Simulation summary

wurtzite zinc oxide, As(Zn) defect, q = +1, defect density 1×10²⁰ cm⁻³, without phonon-carrier scattering by PBEsol (partly with r²SCAN force constants) + T-matrix and Boltzmann transport (remark: the same calculation in r2SCAN missed its lab check on dopants that give free carriers; the defect's scattering is probably a little low; rough, as an atom is too loosely held to be harmonic; rough, as it relaxed to another structure than r2SCAN's; that move may be an artifact of one k-point) → lattice thermal conductivity perpendicular to the c axis at 300 K 16.4 W/m-K, κL ∥ c at 300 K 20.2 W/m-K
reaction MoCp2* → Mo(cyclo[CCHCHCHCH])(Cp)* + H* on Si-terminated Mo3Si(110) by harmonic transition-state theory on optB88-vdW//rev-vdW-DF2 (remark: the same calculation in rev-vdW-DF2 missed its lab check on barriers) → log10 kf(200 °C) in s⁻¹ 10.5, log10 kf(300 °C) in s⁻¹ 11.1, log10 kf(400 °C) in s⁻¹ 11.5, log10 of the site-normalized backward rate constant in s⁻¹ at unit coverages, 300 °C 3.6
gas-phase reaction SbF3 → SbF2 + F by ωB97M-V//PBE0-D3(BJ) → BDE at 298 K 483.3 kJ mol⁻¹, Gibbs free energy of reaction at 298 K and 1 bar 441 kJ mol⁻¹, Gibbs free energy of reaction at 500 K and 1 bar 412 kJ mol⁻¹, Gibbs free energy of reaction at 700 K and 1 bar 383 kJ mol⁻¹
gaseous As(O)H⁺, doublet, rearranged, cation of: hydridooxoarsenic by ωB97X-D3(BJ) → vibrational wavenumber in the harmonic approximation (mode 1 out of 3, lowest first) 808 cm^-1, vibrational wavenumber in the harmonic approximation (mode 2 out of 3, lowest first) 902 cm^-1, vibrational wavenumber in the harmonic approximation (mode 3 out of 3, lowest first) 3703 cm^-1
cubic AgTe3 (space group Im-3m) by r2SCAN (remark: without dispersion, so weakly bound layers or chains may lie too far apart; the lattice has imaginary phonons at 295 K in one or more functionals) → length of lattice vector a 6.117 Å
CH2CHO adsorbed on Cu(111) by r²SCAN+rVV10//rev-vdW-DF2 (remark: the same calculation in rev-vdW-DF2 missed its lab check) → reaction energy to form it from the gases CH4, H2O and H2 2.52 eV
skutterudite iridium triphosphide by rev-vdW-DF2 → ω_max (no LO–TO splitting) 506 cm^-1, E_ZPE 0.057 eV/atom, phonon entropy at 298 K per mole of formula units 80.1 J/(mol K)
additional B atom in a-Ta2N, in one cell, at the highest saddle of the easiest endless path, with nearby atoms N 1.55, Ta 2.19, Ta 2.20, Ta 2.31, Ta 2.33, Ta 2.34, Ta 2.77 Å away, without zero-point energy by PBEsol on rescaled r²SCAN geometries (remark: not checked against measurements; an unconverged hop may be higher; for H in metallic glasses such barriers are mostly above the measured ones; a learned potential made the glass) → activation energy of permeation (per atom, from α-rhombohedral B) 1.46 eV, diffusion activation energy 2.56 eV
4H-silicon carbide (space group P6_3mc), Li(C) defect, 4H polytype, C k site, charge state -1, off-site Li resembling an interstitial-vacancy pair, free-carrier scattering neglected, directionally averaged by PBEsol (partly with r²SCAN force constants) + T-matrix and Boltzmann transport (remark: the same calculation in r2SCAN missed its lab check on dopants that give free carriers; the defect's scattering is probably a little low; from a small supercell, whose images affect the defect strongly) → phononic thermal conductivity at 300 K with 1 × 10¹⁷ defects per cubic centimeter 424 W/m-K, lattice thermal conductivity (LTC) with 1 × 10^18 defects/cm^3 at T = 300 K 414 W/m-K, phonon thermal conductivity at 300 K and a defect density of 1 × 10¹⁹ cm⁻³ 342 W/m-K, lattice heat conductivity for 1 × 10²⁰ defects per cubic centimetre at 300 K 181 W/m-K
amorphous In-Ga-Zn oxide (In:Ga:Zn = 1:1:2), O atom (bonded to 2 Ga and 2 Zn; 3.61 Å from the defect) at an O vacancy holding two H (charge +2; as one H on metal and a hydroxyl; the missing O was bonded to 1 In and 3 Zn; nearest metals Zn at 2.0 Å, Zn at 2.0 Å, In at 2.1 Å, Zn at 2.4 Å and Zn at 3.6 Å) by r2SCAN (remark: not checked against measurements; a learned potential made the glass; without the cell's charged background, about 0.2 eV higher per unit of positive charge; with the core hole its sign may differ) → initial-state ΔBE(O 1s) vs. the O mean in the defect-free film 1.27 eV, initial-state O 1s core-level shift (CLS) from the same atom's binding energy in the pristine structure 0.03 eV
Ge(100)-(2×1) with 0.5 ML OH and 0.5 ML H (one of each on every dimer, OH all on one side of the row), band of the Mo-Cl stretch of Cl bonded to Mo (mixed with the skeletal bend at Mo bonded to Cl and three O; one mode per cell) at the reacting site after the step O-H* + MoO2Cl2 → O-MoO2Cl* + HCl, cell covering 1.3 square nanometres by PBEsol (remark: not checked against measurements; the product may have lower forms) → IR intensity per cell with the field normal to the surface 23 km/mol
elementary step CHNH* + * → CH* + NH* on Ru(10-15) by harmonic transition-state theory on r²SCAN+rVV10//rev-vdW-DF2 (remark: the same calculation in rev-vdW-DF2 missed its lab check on barriers) → log10 kf(200 °C) in s⁻¹ 4.1, log10 kf(300 °C) in s⁻¹ 5.7, log10 kf(400 °C) in s⁻¹ 6.9, log10 of the site-normalized backward rate constant in s⁻¹ at unit coverages, 300 °C -0.2
short-circuited Cr(111)/wurtzite Al0.75Sc0.25N(0001)/Cr(111) capacitor, thickness 8 cation layers, zigzag-chain ordering of the minority cation, bcc-Cr strained to the film's in-plane lattice, single domain, abrupt interfaces by r²SCAN+rVV10 (remark: this method missed its lab check; the electrode is strained by up to 7.1%; an electrode reconstructed; sensitive to spin; includes any change in the interface's bonding) → electron barrier with polarization pointing away from the electrode minus that with it pointing toward the electrode -0.07 eV, Φn(P away from electrode) − Φn(P toward electrode), scaled to a thick film -0.07 eV, effective screening length -0.003 Å
monoclinic hafnia, Ba(Hf) defect, total magnetic moment 0 μB for q = 0 and 1 μB for q = -1 by r2SCAN (remark: one charge is never the lowest (negative U); from an extrapolated curve; such values missed their lab check) → relaxation energy in charge state 0, from the equilibrium geometry of charge state -1 1.98 eV, S (q = 0, from the q = -1 geometry) 46
conversion of surface-bound SiH3OC(CH3)(CHC(CH3)(O)) to surface-bound SiH2OC(CH3)(CHC(CH3)(O)) plus one H adatom on the silicon-terminated (011) face of MnP-type RhSi (b the shortest axis, c the longest) by r²SCAN+rVV10//rev-vdW-DF2 (remark: the same calculation in rev-vdW-DF2 missed its lab check; a lower, chelated state may have been missed; the saddle is mainly another motion than the bond's breaking) → activation energy (Ea) relative to the adsorbed reactant state 0.07 eV
tetragonal CuAl2 (copper dialuminide) (space group I4/mcm), O(i) defect by RPBE + defect scattering theory (remark: not checked against measurements) → isotropic average of the dilute-limit defect resistivity per at.% 7.55 μΩ cm per at.%